Simulation summary

formula, case, theory, remark, wave number (harmonic) [cm-1]
otherwise H-covered Si(110), "gain peak (mostly the Si-H stretch of SiH bonded to three Si) in the infrared difference spectrum (after less before, reacting groups only, field normal to the surface, 20 cm-1 line width) of the step Cl* + H* → HCl(g) (at two bonded surface atoms (Ge-Cl and Ge-H)), 1.3 nm² cell", r²SCAN+rVV10, the product may have lower forms, 2140